Calculated properties

At the r2SCAN+D4 level, a neutral In vacancy (V_In) (site 1 of 2) in ordered In₀.₄Al₀.₆Sb [Cm, no. 8] (30-atom simulation cell, with respect to the elemental phases) (remark: doubtful: it includes the strain energy of another functional's geometry) shows a formation energy E_f of 2.9 eV.

At the r2SCAN meta-GGA level, SrLaBi [I4/mmm, no. 139] shows a mean density of states in a window of roughly ±0.2 eV centred on E_F of 0.827 states/eV per atom.

At the PET-OMat-S (machine-learned potential) level, PdNiGe₂(100) [Pmn2₁, no. 31] (3.5 Å thick layer) shows a surface energy γ of 0.9 J/m^2.

At the r2SCAN meta-GGA level, the (100) surface of LaIrSi3 [I4mm] (4.3 Å film) shows a mean density of states in a window of roughly ±0.2 eV centred on E_F of 0.588 states/eV per atom.

At the DFT (PBEsol) level, spinel CdCr₂Se₄ [Fd3̄m, no. 227] shows a maximum local spin moment of 2.951 Bohr magnetons.

At the DFT (PBEsol) level, In substituting for Ge (In_Ge) (4-fold site) in BaZrAl₄Ge₄ [P2/m, no. 10] (with 25% indium) shows a mean density of states in a window of roughly ±0.4 eV centred on E_F of 0.425 states/eV per atom.

According to MACE-MPA-0 (machine-learned potential), N substituting for O (N_O) (site 2 of 3) in NaLaZr₂O₆ [Imm2, no. 44] (1 out of 18) has a substitutional energy of 4.8 eV.

According to SevenNet-0+D3(BJ) (machine-learned potential), SbNbN2Cl2 [R3m] has a volume of 18 Å³ per atom.

At the PET-OMat-S (machine-learned potential) level, Ta₃Ti [Fm3̄m, no. 225] shows a volume of 18 Å³ per atom.

At the DFT (PBEsol) level, Si substituting for Al (Si_Al) (next to 8 Al and 4 W) in WMoCuAl₅ [P4/mmm, no. 123] (1 out of 20) shows an a-axis length of 3.751 Å, a lattice constant c of 8.195 Å, a mean dopant–neighbour distance over the 12 closest atoms of 2.751 Å and a per-atom volume change ΔV/V_0 of -0.276 %.

At the DFT-LDA level, Ti₃CN₂(100) [C2/m, no. 12] (9.0 Å thick layer) shows an electron work function of 3.9 eV.

At the DFT (PBE) level, a neutral As-on-In antisite in In4Sb3As [P-43m] (32-atom cell, from the pure elements) shows a formation energy E_f of 1.2 eV.

At the HSE06@PBE level, wurtzite SiC(101̄0) (H-terminated 5.3 Å slab) shows a calculated band gap of 4.5 eV. In the lab, bulk SiC (2H, P63mc) shows a band gap of 3.2 eV.

According to DFT (PBE), K₂Te(111) [Fm3̄m, no. 225] (14.3 Å thick layer) has a calculated E_g^dir of 2.130 eV.

At the PBE+D3(BJ) level, KF(001) [Fm3̄m, no. 225] (16.3 Å thick layer) (remark: doubtful: it includes the strain energy of another functional's geometry) shows a surface energy γ of 0.3 J/m^2.

At the r2SCAN+SOC level, TiMoN₂(101̄0) [P3̄m1, no. 164] (7.4 Å thick layer) shows a mean density of states in a window of roughly ±0.2 eV centred on E_F of 0.565 states/eV per atom.

At the r2SCAN meta-GGA level, ordered Sr₀.₇₅Ca₀.₂₅ [P6₃/mmc, no. 194] shows a formation enthalpy of 0.0 eV/atom.

According to DFT (PBE), Sn4Si3GeO16 [Imm2] (remark: doubtful: the cell and its end members may not have kept one structure) has an alloy formation enthalpy from the Immm parent compounds SnGeO₄ and SnSiO₄ of -5.397 meV per atom.

At the DFT-LDA level, the neutral O interstitial (Oᵢ) in ordered Zr₀.₅Ti₀.₅C [R3̄m, no. 166] (28-atom simulation cell, with respect to the elemental phases) (remark: doubtful: it includes the strain energy of another functional's geometry) shows a formation energy E_f of -0.2 eV.

At the DFT (PBE) level, B substituting for C (B_C) (next to 4 Ti and 2 W) in Ti₃WC₂ [Ima2, no. 46] (1 out of 8) shows a mean density of states in a window of roughly ±0.4 eV centred on E_F of 0.679 states/eV per atom.

According to DFT (PBEsol), rock-salt MgS(001) [Fm3̄m, no. 225] (15.5 Å thick layer) has an ionization energy of 5.5 eV.

At the PET-OMat-S (machine-learned potential) level, FeCo3 [Fm-3m] shows a formation enthalpy of 0.0 eV/atom.

At the SevenNet-0 (machine-learned potential) level, double perovskite MgLa₂TiO₆(010) (5.6 Å thick layer) shows a surface energy γ of 0.9 J/m^2.

According to DFT (PBE), TaZrN(100) [P4/nmm, no. 129] (6.2 Å thick layer) has an electron work function of 3.3 eV.

According to PET-MAD-S 1.6 (machine-learned potential), V₂N [I4₁/amd, no. 141] has a modulus of rigidity (Hill average) of 106.2 GPa, a VRH-averaged elastic modulus E of 277.7 GPa, a C11 of 485.2 GPa, a C12 of 189.6 GPa, a C13 of 120.6 GPa and a C33 of 371.6 GPa.

According to DFT-LDA, the (11-20) surface of ZnSnSb2 [R3m] (8.9 Å film) has a surface energy γ of 0.6 J/m^2.

According to r2SCAN meta-GGA, a neutral Li vacancy (site 3 of 3) in Li7Mg [P-6m2] (48-atom cell, Mg-rich) has a formation energy E_f of 0.8 eV.

At the EAM (force field) level, TiW4 [R-3m] shows a C44 of 117.4 GPa.

At the DFT (PBE) level, Sn substituting for In (Sn_In) in ordered Al₀.₅InGa₀.₅O₃ [P6̄m2, no. 187] (1 out of 6) shows a substitutional energy of 1.0 eV.

According to DFT (PBE), ordered InP₀.₆Sb₀.₄(112̄0) [R3m, no. 160] (8.7 Å thick layer) (remark: doubtful: it includes the strain energy of another functional's geometry) has a surface energy γ of 0.4 J/m^2.

According to DFT (PBE), a neutral Te vacancy (V_Te) in a sheet of MoSeTe (36-atom simulation cell, with respect to the elemental phases) (remark: doubtful: it includes the strain energy of another functional's geometry) has a formation energy E_f of 1.6 eV.

At the PBE+D3(BJ) level, β-Ga₂Se₃(010) [Cc, no. 9] (5.8 Å thick layer) shows a conduction band minimum below the vacuum level of 3.9 eV.